Computed values

[PET-OMAD-S (machine-learned potential)] Hf5NbN6 [P-3m1], under biaxial strain of +0.5% in the (0001) plane: mean atomic volume = 11.3 A^3/atom